[PBEsol] In4Ga3P6As [R3m]: formation energy = -0.24 eV/atom
[LDA] HgPBr [Cm], (001) biaxial strain, ε = -0.75%: density of states within about 0.2 eV of the Fermi level = 0.165 states/eV per atom, mean Fermi velocity = 4.268 10⁵ m/s, energy relative to the unstrained cell = 1.424 meV/atom, mean in-plane stress, positive in tension = -1.088 GPa
[r2SCAN] YAl3O6 [C2/m], (001) biaxial strain, ε = -3.6%: volume = 10.8 Å³/atom
[r2SCAN+rVV10] SnGeO3 [C2/m], (001) biaxial strain, ε = -1.5% (remark: doubtful): mean electron effective mass = 0.27 m_e
[PET-OMAD-S (machine-learned potential)] KCuH3 [I4/mcm]: volume = 11.1 Å³/atom
[HSE06@PBE] Sb2Se2Te [R-3m], +1% biaxial strain in the (0001) plane: calculated band gap = 0.43 eV
[PBEsol] perovskite SrTaNO2 [I4/mcm], +1.2% biaxial strain in the (001) plane: lattice constant a = 5.662 Å, lattice constant c = 8.157 Å, density = 7.991 g/cm³, mean distance to the nearest neighbour = 2.152 Å, shortest distance from Ta to its first shell of neighbours = 2.036 Å, longest distance from Ta to its first shell of neighbours = 2.039 Å; vs experiment: unstrained SrTaNO2 (tetragonal perovskite, I4/mcm): a = 5.702, c = 8.054 Å
[PBEsol] cubic ZnS, +2.4% strain along [111], no Poisson relaxation: calculated band gap = 1.93 eV; vs experiment: ZnS (sphalerite, F-43m): band gap = 3.8 eV (p-type)
[SevenNet-0 (machine-learned potential)] CsTlOs4O12 [I-4m2] (remark: doubtful; without LO-TO splitting): highest zone-center phonon frequency = 664 cm-1
[PET-OMat-S (machine-learned potential)] SiGe5N8 [Pm]: volume = 12.3 Å³/atom
[LAK] In2Sb2S3Te3 [Cm] (remark: doubtful: it includes the strain energy of another functional's geometry): formation energy = -0.25 eV/atom
[BLYP] VHI [P6_3/mmc] (remark: doubtful: it includes the strain energy of another functional's geometry): formation energy = 0.07 eV/atom
[LDA] LiAuSb [P4_2/mmc]: density = 8.584 g/cm³, mean distance to the nearest neighbour = 2.738 Å
[TPSS] WMoN2 [P3m1], (0001) biaxial strain, ε = -3%: calculated band gap = 0.00 eV
[LDA] spinel Sn3N4 [Fd-3m]: calculated smallest direct gap = 0.634 eV; vs experiment: band gap = 1.6 eV (γ, spinel, direct, approximate)
[PBE] hcp Co [P63/mmc] (remark: doubtful): mean Fermi velocity = 3.490 10⁵ m/s